Calculated properties

PBEsol on HSE06 geometries gives Be on Al's site next to Zn on Al's site in wurtzite AlN [P63mc] (charge -1, spin 1/2, about Cs symmetry, nucleus: Zn with 4 N at 1.96 to 2.24 Å, part of the defect, 2.24 Å from the atom with the most spin) (remark: the isotropic part lacks core polarization) a ⁶⁷Zn isotropic hyperfine interaction A_iso of -22.1 MHz and an axial hyperfine parameter b(⁶⁷Zn) (where A∥ = a + 2b) of 8.63 MHz.